First-principles data

Crystal, Space group, Case, Functional, Calculated electronic band gap [eV]
PdCuSn2 (11-20) surface, #164, 8.2 Å thick layer, r2SCAN+SOC, 0.0
La2InGe (110) surface, #38, 9.4 Å thick layer, DFT-HSE06, 0.0
CrCo3, I4/mmm, "(100) surface, 3.5 Å film", PBEsol+DMFT, 0.0
InGa3Al8As12, Cm, -, DFT-r2SCAN, 1.8